Calculated properties

* clean W(110), reaction HfCp(NMe2)3 → Hf(C5H5)(NMe2)2* + NMe2* (HfCp(NMe2)3 = (cyclopentadienyl)tris(dimethylamido)hafnium) at a full inhibitor layer of acetylacetone (enol) (bound by Hacac → C5H7O2* + ½ H2; 2.7 per nm²), 1.48 nm² cell: r2SCAN+rVV10 (remark: not checked against measurements; from a constrained structure, not a true saddle) energy of the transition state with respect to the separated reactants 5.56 eV, activation energy from the adsorbed state 6.37 eV, ΔE_TS = E_TS(with inhibitor) − E_TS(without inhibitor), best site on each surface 8.52 eV